Calculated properties

| Formula | Theory | Remark | Reaction energy (each species adsorbed separately) [eV] |
|---|---|---|---|
| surface step IrH(PF3)4* + H* → Ir(PF3)4* + H2* on the (111) face of iridium | RPBE//rev-vdW-DF2 | this method puts whole depositions too far uphill | 1.41 |